Task: estimate the r²SCAN+U result for Mn2GeO4 (Pbam).
Answer: formation energy -1.99 eV per atom

Task: estimate the DFT (r2SCAN) result for Cs2MoO12PbW2 (C2, #5).
Answer: formation energy -2.11 eV per atom